First-principles data

crystal	symmetry	system	functional	result
ScBe2CN	P3m1	-	r2SCAN+rVV10	volume 9 Å³ per atom
tetragonal LaNaS$_2$	I4$_1$/amd, No. 141	-	the Bethe-Salpeter equation (on r2SCAN's bands)	binding energy of the lowest singlet exciton by the Bethe-Salpeter equation 0.255 eV
orthorhombic BaGe	Cmcm, No. 63	-	r2SCAN meta-GGA	formation energy -0.7 eV per atom
tetragonal CuPtPdMg	I4/mmm, No. 139	-	r2SCAN meta-GGA	calculated band gap 0.0 eV
orthorhombic Sn$_2$La$_3$Si	Cmcm, No. 63	-	r2SCAN meta-GGA	formation energy -0.8 eV per atom
rhombohedral Lu$_2$CO	R-3m, No. 166	-	r2SCAN meta-GGA	net magnetic moment 0.0 μB per atom
trigonal PdCo$_2$Mn$_2$Sb	P-3m1, No. 164	-	r2SCAN meta-GGA	density 8.95 g/cm³; cohesive energy 3.97 eV/atom; states at Fermi level 0.19 per eV per atom
tetragonal VBa$_2$O$_4$	I4/mmm, No. 139	u: 7.0, double counting: following, kelvin: 600	PBEsol+DMFT at 600 K with U = 7 eV	magnetic ions' share of the states at the poorer edge of the gap by DMFT, taken as 0 if there is no gap or a wide band sets it 81 %
trigonal Al$_3$CaBa$_2$Ge$_3$	P-31m, No. 162	-	r2SCAN meta-GGA	volume 27 Å³ per atom
Cr2RuGe	F-43m	-	r2SCAN meta-GGA	formation energy -0.1 eV per atom
cubic CuCoLiSi	F-43m, No. 216	-	r2SCAN meta-GGA	largest atomic moment 1.41 μB; magnetisation 0.00 T; size of the spin polarisation at Fermi level 0.0 %; lead of parallel spins over the best other order -5.1 meV per magnetic atom
triclinic Bi$_3$O$_4$HF$_2$	P1, No. 1	spin polarisation off	r2SCAN meta-GGA	formation energy -1.6 eV per atom